Calculated properties

- GeTiO4 (space group #65): DFT (PBEsol) bulk modulus 227 GPa
- V2Pt3Zn (space group P4/mmm): DFT-LDA bulk modulus 265 GPa
- intermetallic ZnAg3 (space group #47): DFT (PBEsol) bulk modulus 116 GPa
- intermetallic Ca2AgSn (space group #123): PET-OMAD-S (machine-learned potential) bulk modulus 39 GPa
- strontium lithium silicide (Sr2LiSi) (space group #38): DFT (PBEsol) bulk modulus 26 GPa
- intermetallic YPt4CuGa2 (space group #123): DFT (PBEsol) bulk modulus 180 GPa
- intermetallic TaCoAl5 (space group #123): PET-OMat-S (machine-learned potential) bulk modulus 118 GPa
- Cs2KRbAu2P2 (space group Pm): DFT (PBEsol) bulk modulus 21 GPa
- Al5PAs2Sb2 (space group #44): DFT (PBEsol) bulk modulus 66 GPa
- potassium gold fluoride (K2AuF) (space group #166): hybrid DFT (HSE06) bulk modulus 18 GPa
- GaInZn4Au2La2 (space group #21): SevenNet-0 (machine-learned potential) bulk modulus 78 GPa
- rubidium potassium sulfide (RbKS5) (space group #8): DFT (r2SCAN) bulk modulus 8 GPa